{"formula": "Y2Re4SiGeC2", "sg": "#38", "xc": "PBE", "volume per atom [Å^3/atom]": 15.9}
{"formula": "TaSnSSe3", "case": "two-dimensional structure", "xc": "PBE", "mean nearest-neighbour (NN) spacing [angstrom]": 2.561, "thickness excluding van der Waals radii [angstrom]": 3.183, "unit-cell edge length a [angstrom]": 3.699, "lattice constant b [angstrom]": 6.743, "mean distance d_avg of the 6 nearest atoms from the Ta site [angstrom]": 2.598}
{"formula": "HgCd3S3Se", "sg": "#156", "xc": "optB88-vdW", "volume per atom [Å^3/atom]": 27.2}
{"formula": "sphalerite (ZnS)", "case": "-1% strain applied along the [111] axis", "xc": "PBEsol", "static dielectric constant κ": 8.9, "experiment": "unstrained ZnS (cubic, F-43m): static permittivity 8.32"}
{"formula": "InGaSe2", "sg": "#23", "case": "(001) plane strained biaxially by +1.5%", "xc": "r2SCAN", "volume per atom [Å^3/atom]": 26.6}
{"formula": "In2Ga2As3Sb", "sg": "#6", "case": "(001) plane strained biaxially by +3%", "xc": "PET-MAD-S 1.6 (machine-learned potential)", "E_strain [meV atom⁻¹]": 15.82, "average of the two in-plane principal stresses (tension taken as positive) [GPa]": 3.048}
{"formula": "Hf3S4Se2", "sg": "P-3m1", "case": "+1.5% biaxial strain in the (0001) plane", "xc": "LDA", "E_strain [meV atom⁻¹]": 4.293, "average of the two in-plane principal stresses (tension taken as positive) [GPa]": 2.419}
{"formula": "La2InGaO6", "sg": "R3", "xc": "PBEsol", "C33 [GPa]": 164.2, "C44 [GPa]": 37.60, "harmonic mean of the directional hole effective masses [mₑ]": 1.587}
{"formula": "InGaSeTe", "case": "two-dimensional structure, in-plane εxx = εyy = +2.4%", "xc": "SCAN", "harmonic mean of the directional hole effective masses [mₑ]": 0.217}
{"formula": "CaMgPt6O8", "sg": "#200", "xc": "MACE-MPA-0 (machine-learned potential)", "enthalpy of formation [eV atom⁻¹]": -1.08}
{"formula": "Ta3NbC4", "sg": "Cmmm", "xc": "PET-OMat-S (machine-learned potential)", "incompressibility [GPa]": 309}
{"formula": "TiSnO4", "sg": "#119", "xc": "PBE0", "calculated band gap [eV]": 4.61}